Calculations on an F atom (in F4S; bonded to S, and to La of the surface; F-S 1.85 Å, F-surface La 2.73 Å) of reacted SF6 (split into F4S (on La) and 2 × F (on La)) on bare hexagonal La2O3(0001) (coverage 0.83 per nm²) with r2SCAN ΔSCF on r2SCAN+rVV10 geometries (remark: not checked against measurements; other products may be lower; a little less sure, as it converged slowly) yield a F 1s BE shift (reference: F attached to S in SF6 vapor) of -5.07 eV and a final-state component ΔE_final of the F 1s shift from F bonded to S in SF6 gas of -2.51 eV.
Calculations on an F atom (bonded to Si of the surface; F-surface Si 1.64 Å) of reacted XeF2 (split into Xe (with no bond to the surface) and 2 × F (on Si)) on Cl-terminated Si(111) (one Cl per top-layer Si atom) (surface coverage 0.87 nm⁻²) with HSE06 ΔSCF on r2SCAN+rVV10 geometries (remark: not checked against measurements; other products may be lower) yield a F 1s BE shift (reference: F attached to Xe in XeF2 vapor) of 0.32 eV.